- RbV(SO$_{4}$)$_{2}$ (R-3, rhombohedral): r²SCAN+SOC magnetic anisotropy constant -0.11 MJ/m³, magnetic anisotropy energy -0.11 meV per magnetic atom
- LaY$_{2}$Rh (Pnma, orthorhombic): DFT (r2SCAN) field gradient Vzz (La) -7.96 ×10²¹ V/m², field gradient's asymmetry (La) 0.96, quadrupole coupling size (La) 39.6 MHz, highest NQR line (La) 7.65 MHz, field gradient Vzz (Y) -5.02 ×10²¹ V/m², field gradient's asymmetry (Y) 0.86
- HfO$_{2}$ (Pca2$_{1}$, orthorhombic), Ca$_\text{Hf}$, under the most favorable growth conditions for the defect: r²SCAN with HSE06 band edges (remark: further charges may be stable) formation energy with Fermi level at valence band top (charge 0) 3.82 eV, formation energy with Fermi level at valence band top (charge -1) 4.59 eV, formation energy with Fermi level at valence band top (charge -2) 5.71 eV
- V$_{3}$PdAg (I4mm, tetragonal): DFT (r2SCAN) (remark: The state that began with all its spins parallel has lost its moments, and lies 53 meV per spin above this order in r2SCAN, which is far less than parallel spins do in the model. So its spins don't follow the model, and none of these values can be relied on) Neel temperature 577 K, mean field temperature 952 K, Curie Weiss temperature -324 K, magnon bandwidth 492 meV, fastest magnon speed 99 km/s
- IrPdIn$_{2}$ (P4/mmm, tetragonal): DFT (r2SCAN) field gradient Vzz (Ir) 6.77 ×10²¹ V/m², field gradient's asymmetry (Ir) 0.00, quadrupole coupling size (Ir) 134 MHz, highest NQR line (Ir) 66.8 MHz
- Ba$_{5}$V$_{5}$O$_{14}$ (C2/m, monoclinic): hybrid DFT (HSE06) sizes of the largest moments within atomic spheres (V) 1.86 μB
- MgSeO$_{4}$ (Pnma, orthorhombic), V$_\text{O}$, 4c position, (x, y, z) = (0.12, 0.25, 0.79): r²SCAN with HSE06 band edges (remark: further charges may be stable) unpaired electrons (charge +2) 0.00, unpaired electrons (charge +1) 1, unpaired electrons (charge 0) 0.00
- Mn$_{4}$P$_{6}$N$_{12}$S (I-43m, cubic), for T = 300 K: DFT (r2SCAN) four phonon percent of heat carrying phonons scattering 3, tunnelling percent of conductivity 1
- PdAg$_{4}$Au$_{4}$ (I4/mmm, tetragonal), Mössbauer signal from 197Au nuclei: DFT (r2SCAN) quadrupole splitting (Au) -0.57 mm/s, field gradient Vzz (Au) -5.25 ×10²¹ V/m², field gradient's asymmetry (Au) 0.42
- Pd$_{3}$Cu$_{6}$Au (P2$_{1}$/m, monoclinic), Mössbauer signal from 197Au nuclei: DFT (r2SCAN) quadrupole splitting (Au) 0.35 mm/s, field gradient Vzz (Au) 3.31 ×10²¹ V/m², field gradient's asymmetry (Au) 0.20
- SrGeIrO$_{6}$ (P-31c, trigonal), Mössbauer signal from 193Ir nuclei: DFT (r2SCAN) quadrupole splitting (Ir) 0.82 mm/s, field gradient Vzz (Ir) 5.26 ×10²¹ V/m², field gradient's asymmetry (Ir) 0.18
- AuHfN (Pmmn, orthorhombic): DFT (r2SCAN) quadrupole coupling size (Hf) 1738 MHz, highest NQR line (Hf) 367 MHz